compound; symmetry; system; functional; remark; result
Si₀.₅Ge₀.₅(100)-2×1 with one Cl saturating the dangling bond of each dimer atom; -; etch step Cl2(g) → Cl (held as an anion, near the surface but with no covalent bond to it) + Cl (on the site's neighbour Ge and the site's own Si), with the surface's Ge-Si (the named bond) parted (the first reaction of Cl2 near the Si-Ge dimer bond of (*Ge)2(*GeCl)SiCl), near the site: one Ge that starts bonded to Cl at 2.16, Si at 2.40, Si at 2.41 and Si at 2.46 Å, 1.22 nm² cell; HSE06-D3(BJ)//r²SCAN+rVV10; "not checked against measurements; one random arrangement of the alloy"; "adsorption energy of the pre-reaction complex (negative if exothermic) -0.21 eV; energy of the product state with respect to the non-interacting reactants 0.01 eV"
In-Ga-O in the amorphous phase (In:Ga at. ratio 1:1); -; "O atom (bonded to 1 In and 2 Ga; 2.65 Å from the defect) at interstitial H (charge -1; as H on metal; nearest metals Ga at 1.5 Å, Ga at 1.7 Å, Ga at 2.9 Å, In at 3.0 Å and In at 3.3 Å)"; HSE06 on r²SCAN geometries; "such values missed their lab check; a learned potential made the glass; usually not the lowest form at this charge"; ¹⁷O quadrupole coupling constant (C_Q) 5.59 MHz
In₂O₃ (cubic, Ia-3) with a substitutional La content of 4.8×10²⁰/cm³ (1.56% of In lattice sites); -; ordered array of neutral impurities, 6 nearest-neighbor O, pure host's r2SCAN lattice, local symmetry 2, spin-orbit coupling neglected; LAK on r²SCAN geometries; "not checked against measurements; another form is close in energy, and other methods may prefer it"; impurity potential seen by electrons 0.99 eV from EC at a crystal momentum transfer of 0.54 Å⁻¹ (rms matrix element × V_cell) 50 eV Å³
Ga-Zn-O in the amorphous phase (Ga:Zn at. ratio 1:1); -; "O atom (bonded to 2 Ga and 1 Zn; 2.73 Å from the defect) at an O vacancy holding one H (charge -1; as H on metal; the missing O was bonded to 2 Ga and 1 Zn; nearest metals Ga at 1.2 Å, Ga at 1.8 Å, Zn at 2.1 Å, Ga at 3.4 Å and Ga at 3.7 Å)"; HSE06 on r²SCAN geometries; "such values missed their lab check; a learned potential made the glass; metals trap two of the electrons"; ¹⁷O quadrupole coupling constant (C_Q) 5.54 MHz
amorphous ZrO₂ film with TiN(001) top and bottom electrodes and 5.2 × 10¹⁴ cm⁻² of extra oxygen; -; "Zr atom (bonded to 5 O at 2.05 to 2.18 Å and 1 N at 2.72 Å; 2.4 Å from the defect's centre; 2.7 Å into the amorphous ZrO2 from the electrode's outer plane) at an O vacancy (1.9 Å into the amorphous ZrO2 from the electrode's outer plane) in a stack"; PBEsol ΔSCF on r²SCAN geometries; "atoms' shifts narrowly missed their lab check; one small model of the interface; a lower structure may be missing; a final state screened by an electron from the metal, up to 1 eV under the poorly screened one; the shift's zero is unsure by a few tenths of an eV"; "ΔEB(Zr 3d) relative to the mean EB 3 to 5.5 Å from the metal in amorphous ZrO₂ without the defect -0.21 eV; initial-state term of ΔEB(Zr 3d) relative to the mean EB at 3–5.5 Å from the metal in defect-free amorphous ZrO₂ 0.48 eV; final-state (screening) contribution to the Zr 3d binding-energy shift with respect to the mean peak position 3–5.5 Å from the metal in amorphous ZrO₂ without the defect -0.69 eV"
Si; -; complex formed by a vanadium interstitial and a substitutional Au atom, charge -1, spin 3/2, about C3v symmetry, nucleus: Si with 4 Si at 2.36 to 2.43 Å and 1 V at 2.72 Å, 2.72 Å from the atom with the most spin, mean of 3 alike; DFT-HSE06; "sensitive to the k-mesh; the isotropic part lacks core polarization"; "²⁹Si A-tensor principal component of least magnitude 0.01 MHz; ²⁹Si principal hyperfine coupling constant (intermediate in magnitude) 7.49 MHz; silicon-29 hyperfine interaction along the principal axis of strongest coupling 8.07 MHz"
amorphous In-Zn oxide (In:Zn = 1:1); -; "O atom (bonded to 1 In and 3 Zn; 3.97 Å from the defect) at interstitial H (charge -1; as H on metal; nearest metals Zn at 1.6 Å, In at 1.9 Å, Zn at 2.2 Å, In at 3.2 Å and In at 3.2 Å)"; DFT-r2SCAN; "such values missed their lab check; a learned potential made the glass; usually not the lowest form at this charge; the sign means little, as η is near 1"; "¹⁷O quadrupole coupling constant (C_Q) 1.73 MHz; asymmetry parameter η of the electric field gradient tensor 0.90"
A-type La₂O₃; -; Sc-for-La substitution (Sc(La)), net spin moment: 0 μB for charge 0, 1 μB for charge -1; DFT-r2SCAN; "the host itself traps this carrier about as well; this method missed its lab check"; "charge-state transition level (0/−) referenced to the VBM 4.12 eV; charge-state transition level (0/−) under the CBM 0.11 eV"
single Sb adatom at a square-microfacet (A-type) step on the Zn(0001) surface; -; -; r²SCAN+rVV10; not checked against measurements; E_ads(step foot) relative to the gas-phase atom (negative = exothermic) -3.434 eV
gas-phase dissociative electron attachment e⁻ + MoF5(hmds) → MoF4(hmds) + F⁻; -; hmds: bis(trimethylsilyl)amido; r²SCAN-D4//ωB97X-D3(BJ); not checked against measurements; minimum energy thermochemically required for the reaction at 0 K 0.52 eV
In-Zn-O in the amorphous phase (In:Zn at. ratio 2:1); -; "In atom (bonded to 6 O; 2.95 Å from the defect) at an O vacancy holding one H (charge +1; as H on metal; the missing O was bonded to 4 In; nearest metals In at 1.9 Å, In at 2.1 Å, In at 2.4 Å, In at 2.6 Å and In at 3.3 Å)"; DFT-r2SCAN; "such values missed their lab check, which had only other elements; a learned potential made the glass"; "¹¹⁵In nuclear quadrupole coupling constant (C_Q) 208 MHz; asymmetry parameter η of the electric field gradient tensor 0.17"
atomic Cl adsorbed on Si-terminated C54-TiSi2(111) precovered with 5.9 I per nm²; -; simulation cell of 1.36 nm² in the surface plane; rev-vdW-DF2; "the surface itself rearranges; the layer has a lower arrangement that the search missed"; "net adsorbate charge (Bader partitioning of the electron density) -0.74 e; change in surface work function after adsorption -0.07 eV; harmonic ν_max of the adsorbate 305 cm-1"
B on Si's site with added H near the interface of HfO2/SiO2 on Si0.75Ge0.25(001) strained to Si; -; 7.3 Å into the Si0.75Ge0.25 from interface 1, the upper (001) face of Si0.75Ge0.25 against SiO2; DFT-r2SCAN; "one site in one model; not checked against measurements"; "binding energy with respect to atomic H (positive = exothermic binding), q = -1 → -1 1.07 eV; binding energy (BE) relative to gas-phase atomic H (EF − E_VBM = 0 in Si₀.₇₅Ge₀.₂₅, positive means bound) 1.95 eV; BE w.r.t. free H atom (positive = bound, midgap EF in Si₀.₇₅Ge₀.₂₅) 1.66 eV; E_bind(H) (isolated-atom reference, exothermic positive, EF = E_CBM of Si₀.₇₅Ge₀.₂₅) 1.38 eV"
Si–Si bond cleavage in the silicon cluster model Si(OH)₃-Si(OH)₃ by OH⁻ in aqueous solution; -; 3 additional explicit water molecules, 1 M etchant, associative mechanism; ωB97M-V/C-PCM//B3LYP-D4; this method missed its lab check; ΔG(separated reactants → product complex) at 25 °C -171.7 kJ mol⁻¹
the gas-phase dissociative electron attachment e⁻ + SbCl3(PMe3) → SbCl2(PMe3)⁻ + Cl; -; -; PBE0-D3(BJ)//ωB97X-D3(BJ); not checked against measurements; minimum energy thermochemically required for the reaction at 0 K 1.42 eV
substitutional Ag on the Ta site in amorphous TaC; -; mean of the per-site values; PBEsol on r²SCAN geometries; "not checked against measurements; a learned potential made the glass; some hops differ from the host atom's; only 1 site gave a value; sites were chosen for an easy hop of the host's atom"; excess activation energy of vacancy-mediated hopping over Ta's own (hop barrier difference less vacancy binding) -0.31 eV
Ge(100)(2×1) with two H atoms per dimer (one on each Ge); -; etch step (*Ge)2(*GeH)GeBr + HCl(g) → (*Ge)2GeBrCl + *GeH2 (HCl breaking the Ge-Ge dimer bond), periodic slab with a lateral area of 1.28 nm²; HSE06-D3(BJ)//r²SCAN+rVV10; its k-points omit Γ, so the gap may be too wide; "calculated initial thin-slab band gap including surface states 1.75 eV; slab HOMO energy vs. vacuum before the reaction step -5.41 eV; energy of the lowest unoccupied state of the initial slab, referenced to vacuum -3.66 eV; calculated thin-slab bandgap (transition state, surface states included) 1.52 eV; calculated thin-slab band gap including surface states with the products adsorbed 1.81 eV"
MgO; Fm-3m; Al on Mg's site next to interstitial H, charge 0, Cs symmetry; DFT-r2SCAN; -; "average distance between the defect H and its 3 neighbouring Mg atoms in a supercell of 78 lattice sites sampled at a single k-point 1.748 Å; d_min(Al–O) at the defect (78-atom host supercell, 1 k-point) 1.795 Å; total magnetic moment (spin contribution) 0 μB"
bare GaN(10-10); -; "band of the antisymmetric C-H stretch of CH3 bonded to Si (the 2nd highest in wavenumber of 3 such; 2 modes per cell) at the reacting site after the step SiMe3(NMe2) → SiMe3* + NMe2*, 1.0 nm² cell"; r²SCAN+rVV10; the product may have lower forms; "harmonic vibrational frequency (intensity-weighted average) 3093 cm-1; anharmonic wavenumber ν̃_anh (Morse approximation) 2964 cm-1; harmonic band position after H → D exchange 2286 cm-1"
amorphous HfF₄ (a-HfF₄); -; ligand transfer F* + SiCl(CH3)3 → Cl* + SiF(CH3)3, which hands Cl to a top Hf atom (originally bonded to 6 F), lateral cell area of 1.39 nm²; rev-vdW-DF2//r²SCAN+rVV10; "not checked against measurements; one site of one small amorphous model"; "adsorption energy of the unreacted molecule (negative = exothermic) -0.70 eV; E_rxn, isolated reactants to isolated products -0.14 eV; energy change from the separated reactants to the products as adsorbed, desorption not included -0.90 eV; E_des(product) 0.76 eV"
Ga-Zn-O in the amorphous phase (Ga:Zn at. ratio 1:2); -; "O atom (bonded to 1 Ga and 2 Zn; 2.98 Å from the defect) (the lower in coupling of 2 such) at an O vacancy with one H 4.0 Å away (charge -1; as H on metal; the missing O was bonded to 1 Ga and 2 Zn; the metals nearest to the vacant site are Zn at 1.4 Å, Zn at 1.7 Å, Ga at 2.1 Å, Ga at 3.1 Å and Zn at 3.2 Å)"; LAK on r²SCAN geometries; "such values missed their lab check; a learned potential made the glass; metals trap two of the electrons, and in HSE06 such forms are almost never as stable as charge +1"; ¹⁷O quadrupole coupling constant (C_Q) -3.48 MHz
bare β-Ga2O3(010); -; N atom (bonded to 2 C, and to Ga of the surface) of intact adsorbed pyridine, coverage 0.73 per nm²; r²SCAN ΔSCF on r²SCAN+rVV10 geometries; "not checked against measurements; the surface is metastable, as it has a lower form"; initial-state part of the N 1s shift (relative to N bonded to 2 C in gaseous pyridine) 3.24 eV
YF₃(010) with a single extra YF₃ formula unit; -; added Y atom (originally bonded to 6 F) carrying 2 acac (the surface has 2 F fewer), lateral cell area of 1.66 nm²; r²SCAN+rVV10; -; "QTAIM charge of the Y atom 2.35 e; total net charge on the ligands (Bader) -1.48 e; outward shift of the Y atom 0.04 Å; shortest surface bond of the Y atom 2.17 Å; Nb(Y–surface), remaining 5"
amorphous In-Ga-Zn oxide (In:Ga:Zn = 3:2:1); -; "Ga atom (bonded to 4 O; 3.45 Å from the defect) at an O vacancy holding one H (charge -1; as H on metal; the missing O was bonded to 1 In and 2 Ga; nearest metals Ga at 1.8 Å, In at 2.4 Å, Ga at 2.8 Å, In at 3.4 Å and Ga at 3.5 Å)"; HSE06 on r²SCAN geometries; "such values missed their lab check; a learned potential made the glass; it may ionize in a larger cell; metals trap two of the electrons, and in HSE06 such forms are almost never as stable as charge +1"; C_Q(⁷¹Ga) -9.9 MHz
TS1 for Ge–O cleavage by H₃PO₄ in the GeO₂ cluster model Ge(OH)₃-OGe(OH)₃ in aqueous solution; -; "6 further explicit waters, etchant at 1 mol/L, associative path; at this point: Ge-O forms"; ωB97M-V/SMD//B3LYP-D4; -; "Ge–O(leaving group) Wiberg bond index 0.72; IAO-derived charge of the germanium center 1.76 e; leaving O atom charge (IAO) -0.91 e; Wiberg bond order of the Ge–O bond being formed 0.18"
an N vacancy near the interface of Si3N4 on the polar faces of GaN; -; 0.8 Å into the GaN from interface 2, the N face, (000-1), of GaN against Si3N4, at a site bonded to 3 Ga + 1 Si; DFT-HSE06; "one site in one model; a metastable level; not converged with the cell's size; this method missed its lab check"; "thermodynamic charge-state transition energy (0/-1) from the valence band top of GaN 1.96 eV; (0/-1) charge transition level below the CBM of GaN 1.25 eV; Fermi level above the amorphous Si₃N₄ VBM at which charge states 0 and -1 have equal formation energy 1.68 eV; thermodynamic transition level (0/-1), energy below the conduction band minimum of amorphous Si₃N₄ 2.76 eV"
reaction MoO2(acac)2* + O* → MoO2(CH3C(O)CHC(CH2)O)(acac)* + OH* on Mo(111); -; acac: acetylacetonate; rev-vdW-DF2; this method missed its lab check; ΔE‡ from the separately adsorbed reactants 0.81 eV
first reaction intermediate as water cleaves the Si-N bond of SiF₃-N(SiH₃)₂ (a Si₃N₄ cluster model) in aqueous solution; -; "no further explicit waters, etchant at 1 mol/L, associative path; at this point: adduct"; ωB97M-V/SMD//B3LYP-D4; -; "Si–N(leaving group) Wiberg bond index 0.79; IAO-derived charge of the silicon center 2.01 e; leaving N atom charge (IAO) -1.35 e; WBI(Si–O, new bond) 0.27"
monoclinic HfO₂; P2₁/c; Ni-for-Hf substitution (Ni(Hf)), q = -2, S = 2/2, n_def = 1×10²⁰ cm⁻³, without phonon–carrier scattering, orientational average; r²SCAN + T-matrix and Boltzmann transport; "this method missed its lab check on dopants that give free carriers; the defect's scattering is probably a little low; leaves out scattering by the defect's spin or reorientation; the host's anharmonic force constants fit less well than usual"; "κ_lat(200 K) 16.6 W/m-K; κ_lat(400 K) 8.49 W/m-K; κ_lat(600 K) 5.89 W/m-K"
substitutional Cu on Al sites at the NiAl(110)/3C-SiC(111) interface (Si-terminated SiC); -; one solute per 1.16 nm² of interface, lattice-matched at 10:14 surface cells with a 10.9° twist, mismatch strain of 1.4% and -0.6% taken up by SiC; RPBE; "the same calculation in r2SCAN missed its lab check; an idealized interface, with no sites tried inside the SiC; includes a transfer of charge that parted faces wouldn't have"; Rice-Wang strengthening energy per solute atom (positive = strengthening, negative = embrittling), solute remaining on the SiC surface 1.38 eV
Ru(0001), with a full layer of H in fcc hollows; -; Al atom (bonded to C and 2 Cl, and to Ru of the surface) of intact adsorbed AlMeCl2, coverage 0.99 per nm²; PBEsol ΔSCF on r²SCAN+rVV10 geometries; "its lab check passed, but had no case like this; its calibration, in a metal, may not carry over"; BE(Al 2p3/2) relative to the Fermi edge with single-line experimental calibration 73.10 eV
ordered Ga₀.₇₅Al₀.₂₅P; P-43m; Cl interstitial (Clᵢ), ordered alloy, chemical potentials referenced to the elemental phases; r²SCAN with HSE06 band edges; "a lower state may be missing; not checked against measurements"; "formation energy with the Fermi level at midgap 2.52 eV; lowest-formation-energy charge state at midgap 1 e"